Calculated properties

MACE-MPA-0+D3(BJ) (machine-learned potential) run on La4SiGeBr4 (space group P2/m) finished: polycrystalline shear modulus in the Voigt-Reuss-Hill approximation = 9.66 GPa, VRH-averaged elastic modulus E = 25.19 GPa, maximum zone-centre vibrational frequency of the computational cell = 254.2 cm⁻¹, alloy formation enthalpy from the R3̄m parent compounds La₂SiBr₂ and La₂GeBr₂ = -0.243 meV/atom, Hill-averaged Poisson ratio = 0.304
N12 run on orthorhombic InGaSe₃ (space group Cmc2₁), freestanding sheet, number of layers: 2 finished: VBM depth below vacuum = 5.85 eV
GGA-PBEsol run on monoclinic Mg₅HfAu₆ (space group C2/m), (100) facet, film 7.0 angstroms in thickness finished: work function = 4.10 eV
GGA-PBEsol run on cubic ErAg₂In (space group Fm3̄m), (110) facet, film 7.3 angstroms in thickness finished: total magnetic moment per atom = 0.61 μ_B/atom
r²SCAN run on tetragonal Mg₂YAu₂ (space group I4/mmm) finished: DOS near E_F (about ±0.4 eV) = 0.502 states/eV per atom
PBEsol+DMFT run on tetragonal Co₄Ga (space group I4/m) finished: largest local d moment surviving at long times in the paramagnet = 0.558 μB, max. instantaneous d moment = 1.530 μB, quasiparticle mass enhancement = 1.947
DD-PBE0 run on orthorhombic Na₂PtTe₂ (space group Cmc2₁) finished: calculated largest gap near E_F = 1.367 eV, calculated highest occupied to lowest unoccupied eigenvalue gap = 1.367 eV
WC run on rhombohedral Sn₂Ge₃SiN₈ (space group R3m), neutral antisite Sn on the Ge sublattice (SnGe), supercell of 28 atoms finished: calculated largest gap near E_F = 1.410 eV, calculated highest occupied to lowest unoccupied eigenvalue gap = 1.410 eV
r²SCAN run on tetragonal Hf₂Nb₂In (space group I4/mmm), Sn at the In position (SnIn), 1 of 5 replaced finished: substitutional energy = -0.24 eV
PET-OMAD-S+D3(BJ) (machine-learned potential) run on SrCaAuN (space group Cmcm) finished: polycrystalline shear modulus in the Voigt-Reuss-Hill approximation = 37.52 GPa, VRH-averaged elastic modulus E = 94.40 GPa, Hill-averaged Poisson ratio = 0.258, isotropic aggregate V_P = 4.037 km/s, isotropic aggregate V_S = 2.306 km/s, Debye temperature from elastic wave velocities = 281.4 K
MS2 run on hexagonal LaB₈ (space group P6/mmm) finished: ΔE_f = 0.55 eV per atom
HSE06 run on orthorhombic CdHgZn₂Se₄ (space group Pmm2) finished: calculated largest gap near E_F = 1.296 eV, calculated highest occupied to lowest unoccupied eigenvalue gap = 1.296 eV
r²SCAN+SOC run on orthorhombic W₂Si (space group Fddd), (010) facet, film 4.2 angstroms in thickness (remark: doubtful: it includes the strain energy of another functional's geometry) finished: surface energy = 2.54 J m⁻²
r²SCAN run on monoclinic Hf₃ZrPt₄Ga₂Bi₂ (space group C2) finished: volume = 21.1 A^3/atom
DD-r²SCANH run on monoclinic Cu₂ZnSiSTe₃ (space group Cm), Hg at the Zn position (HgZn), 1 of 4 replaced finished: calculated largest gap near E_F = 0.988 eV, calculated highest occupied to lowest unoccupied eigenvalue gap = 0.988 eV
GGA-PBEsol run on Ga3As2Sb (space group P-4m2), neutral Sb vacancy, 24-atom cell, from the pure elements finished: ΔE_f = 2.45 eV
GGA-PBEsol run on SnCo3Ge2 (space group P6/mmm), In substituting for Sn, 1 in 6 finished: DOS near E_F (about ±0.4 eV) = 0.632 states/eV per atom
r²SCAN run on rhombohedral InGaF₆ (space group R3̄) finished: a = 5.103 Å, unit cell dimension c = 13.82 Å, density = 4.773 g/cm³, average nearest-neighbor distance = 1.913 Å, minimum interatomic distance = 1.889 Å
r²SCAN run on SrCuBiS3 (space group P21/m), (010) surface, 3.9 Å film finished: average nearest-neighbor distance = 2.424 Å, height difference between the highest and lowest nuclei in the film = 2.270 Å, minimum interatomic distance = 2.239 Å
MVS run on monoclinic HfZr₄PtS₁₂ (space group C2/m) finished: orientationally averaged effective hole mass (harmonic average) = 0.956 m_e
r²SCAN+SOC run on CdTe (space group Pmmn), (100) surface, 11.5 Å film (remark: doubtful: it includes the strain energy of another functional's geometry) finished: surface energy = 0.24 J m⁻²
r²SCAN+D3(BJ)-ATM run on t-HfO₂, Bi at the Hf position (BiHf), 1 of 16 replaced finished: total spin magnetic moment of the cell = 1 μB, maximum atom-resolved spin moment = 0.157 μB
GGA-PBEsol run on Heusler GdPd₂In, Y at the Gd position (YGd), 1 of 8 replaced finished: substitutional energy = -0.17 eV
r²SCAN run on tetragonal ScV₂Ga₄ (space group I4/mmm), (101) facet, film 4.0 angstroms in thickness finished: surface energy = 1.57 J m⁻²